DFT results

## Cl transfer from adsorbed Al(N(CH3)2)2Cl to the Al-terminated NiAl(100) surface to leave adsorbed Al(N(CH3)2)2
rev-vdW-DF2 results
remark: this method puts whole depositions too far uphill
ΔE_rxn (species adsorbed separately): 0.17 eV

## reaction Hf(CH3)(Cp)* → Hf(Cp)* + CH3* on Hf/N-terminated HfN(100)
r2SCAN+rVV10//rev-vdW-DF2 results
remark: this method puts whole depositions too far uphill
ΔE_rxn (species adsorbed separately): 0.70 eV

## reaction Co(Cp)* + H* → Co* + CpH* on Co/Si-terminated CoSi2(110)
rev-vdW-DF2 results
remark: this method puts whole depositions too far uphill
ΔE_rxn (species adsorbed separately): -0.64 eV

## EtCp ligand loss, Al(N(CH3)2)2(EtCp)* → Al(N(CH3)2)2* + EtCp*, on the Al/Ru-terminated RuAl(110) surface
r2SCAN+rVV10//rev-vdW-DF2 results
remark: this method puts whole depositions too far uphill; an adsorbate's ring lies on the surface, and has nearly left its metal; the slab's lower magnetic state isn't used
ΔE_rxn (species adsorbed separately): 0.06 eV

## OH- and H-covered AlN(10-10), each outermost Al bearing one OH and each outermost N one H, reaction O-H* + Ti(NMe2)4 → O-Ti(NMe2)3* + HNMe2 (first ligand exchange), periodic surface cell, 0.93 nm²
HSE06-D3(BJ)//r2SCAN+rVV10 results
remark: not checked against measurements; other bonds change too
reaction energy with both reactants and products at infinite separation: -1.56 eV
reaction energy excluding product desorption (separated reactants to adsorbed products): -1.44 eV
desorption energy of the gaseous product: -0.12 eV

## reaction Al(N(CH3)2)Cl* → AlCl* + N(CH3)2* on Al/Cu-terminated η2-CuAl(001) (axes b < c < a)
RPBE//rev-vdW-DF2 results
remark: this method puts whole depositions too far uphill
ΔE_rxn (species adsorbed separately): 0.64 eV

## HCOOH* → HCOO* + H* on Mo(321) precovered with 5.4 I/nm², cell cross-section 1.11 nm^2
r2SCAN+rVV10//rev-vdW-DF2 results
remark: not checked against measurements; the layer rearranges into a higher form than its reference, and a lower one may exist
ΔE_rxn (species adsorbed separately): -1.22 eV

## reaction RuCl* → Ru* + Cl* on Ru/Si-terminated CsCl-type RuSi(110) precovered with 14.4 Si per nm², cell cross-section 0.97 nm^2
RPBE//rev-vdW-DF2 results
remark: this method puts whole depositions too far uphill; an adsorbed state may be short-lived; the surface itself rearranges
ΔE_rxn (species adsorbed separately): -0.41 eV

## 2×1 reconstructed (001) surface of 3C-SiC covered with H, reaction H(g) + H* → H2(g) (abstraction by a radical) at a surface Si atom, periodic surface cell, 1.52 nm²
RPBE//r2SCAN+rVV10 results
remark: not checked against measurements
reaction energy with both reactants and products at infinite separation: -1.04 eV
reaction energy excluding product desorption (separated reactants to adsorbed products): -1.04 eV
desorption energy of the gaseous product: 0.00 eV

## 2×1-reconstructed Ge(001), otherwise H-terminated, reaction GeH2* → Ge* + H2(g) (elimination from an adsorbed fragment; the group's H leaves with one of its own H atoms) bridging neighbouring atoms of two dimers in one row (Ge and Ge), periodic surface cell, 2.56 nm²
ωB97M-V//r2SCAN+rVV10 results
remark: not checked against measurements
ΔE_rxn (separated products): 0.68 eV
energy change of reaction up to the adsorbed products: 0.65 eV
desorption energy of the gaseous product: 0.03 eV

## dissociation of adsorbed CH3C(N)NCH2O into adsorbed CH3C(N)NCH2 and O on Cu(111)
RPBE//rev-vdW-DF2 results
remark: not checked against measurements
ΔE_rxn (species adsorbed separately): 0.49 eV

## glassy MgSiO3, reaction Si-O + HCl → Si-Cl + H-O of one molecule with one Si-O bond, one site chosen for a low-lying TS, bond length 1.63 Å, attacked Si neighbors: 4 O, leaving O neighbors: 1 Si + 2 Mg, angles to the bond: 113°, 127°
PBE0-D3(BJ) on r2SCAN+rVV10 geometries results
remark: the same calculation in r2SCAN+rVV10 missed its lab check on reaction energies; a learned potential made the glass; other bonds change too; the search is unsure in glasses with a metal; the molecule falls apart with no barrier; the attacked bond doesn't fully break
energy of reaction from the separated gas molecule and glass, negative when energetically favored: 0.12 eV